First-principles data

Crystal; Case; Method; Remark; Final-state (FS) bond length of the new Hf–N bond [Å]
β-Si3N4(0001) with 6.0 OH/nm² and 6.0 NH/nm²; reaction N-H* + HfI4 → N-HfI3* + HI, 1.50 nm² periodic slab model; r2SCAN+rVV10; "other bonds change too; the slab has a lower form"; 2.13